When Ru6AgCu (C2/m, #12) is calculated with SevenNet-0 (machine-learned potential) (remark: doubtful: it relaxed to a cell whose proportions differ from the given one's by over 8%; without LO-TO splitting), the top zone-centre optical mode is 239 cm-1.